Simulation summary

With r²SCAN on r²SCAN+rVV10 geometries, we obtain for a surface Pt atom (bonded to 9 Pt, and to C and Mo of the adsorbate; 0.1 Å above the adsorbate-free surface's top heavy atom) beside the adsorbed product of the step Mo(CO)6 → Mo(CO)5* + CO* on bare Pt(111) (coverage 0.94 per nm²) (remark: the program warned about the relaxation's electronic state; the product may have lower forms) a net Bader charge of the platinum atom in the ground state of -0.09 e and a Bader charge of Pt with the core hole (hole charge included) of -0.03 e.
With r²SCAN+rVV10, we obtain for one Pt atom on free-standing graphene with a single C vacancy under 4% biaxial tensile strain (where the atom settles on the sheet) a Pt Bader charge of 0.36 e, a local magnetic moment on the Pt atom from Hirshfeld partitioning of 0.00 μB, a total spin magnetic moment of 0 μB and a closest Pt–C distance of 1.91 Å.
With DFT (r2SCAN), we obtain for Pt migration by the vacancy mechanism in NiAl (Pm-3m) (on Ni's site, paired with a vacancy of Ni) a net atomic charge of Pt from Bader analysis, lowest-energy state of -3.34 e, a magnetic moment of the platinum atom in the minimum-energy configuration of 0.0 μB, a defect relaxation volume in the ground state of 3.2 Å^3, a minimum Pt-Al distance in the ground state of 2.55 Å and a minimum Pt-Ni distance in the ground state of 2.84 Å.
With r²SCAN+rVV10, we obtain for single Pt atom on free-standing monolayer 1H-MoSe2 with a V_MoSe3 vacancy complex (one Mo and three neighbouring Se, cut from the upper face) (binding site reached from above the sheet) a Pt Bader charge of -0.38 e, a local magnetic moment on the Pt atom from Hirshfeld partitioning of 0.00 μB, a total spin magnetic moment of 0 μB, a closest Pt–Se distance of 2.41 Å and a closest Pt–Mo distance of 2.95 Å.
With r²SCAN+rVV10, we obtain for Pt adatom on a free-standing 1H-MoS2 monolayer with a nearest-neighbour S divacancy in the top layer (binding site reached from above the sheet) a Pt Bader charge of -0.42 e, a local magnetic moment on the Pt atom from Hirshfeld partitioning of 0.00 μB, a total spin magnetic moment of 0 μB and a closest Pt–Mo distance of 2.57 Å.
With rev-vdW-DF2, we obtain for one Pt atom on a substrate-free 1H-TaS2 single layer with an isolated S vacancy in the upper atomic plane of S (landing site for approach from below) a Pt Bader charge of -0.24 e, a local magnetic moment on the Pt atom from Hirshfeld partitioning of 0.00 μB, a total spin magnetic moment of 0 μB, a closest Pt–S distance of 2.30 Å and a closest Pt–Ta distance of 2.64 Å.
Calculations on a platinum-on-titanium substitution (Pt_{Ti}) in titanium(IV) carbide (TiC) (Fm-3m) with DFT (r2SCAN) yield a net Bader charge of platinum of 0.46 e, a μ(Pt) of 0.0 μB, a relaxation volume ΔV_rel of 0.9 Å^3 and a nearest Pt–C separation of 2.19 Å.
Calculations on migration of the platinum interstitial in hafnium(III) nitride (HfN) (Fm-3m) with DFT (r2SCAN) yield a net atomic charge of Pt from Bader analysis, lowest-energy state of -1.53 e, a magnetic moment of the platinum atom in the minimum-energy configuration of 0.0 μB, a defect relaxation volume in the ground state of 28.8 Å^3, a minimum Pt-N distance in the ground state of 2.00 Å and a minimum Pt-Hf distance in the ground state of 2.43 Å.
With DFT (r2SCAN), we obtain for Ir-site Pt at the (111) ISF in iridium (Ir) (Fm-3m) a Bader charge of Pt at the site nearest the fault plane of -0.18 e, a shortest interatomic distance from Pt at the site adjacent to the fault plane (closest site) of 2.737 Å, a net atomic charge of Pt from Bader analysis, far from the fault of -0.17 e, a shortest interatomic distance to Pt at a site far from the fault of 2.74 Å and a defect relaxation volume away from the fault, in the bulk-like region of 1.0 Å^3.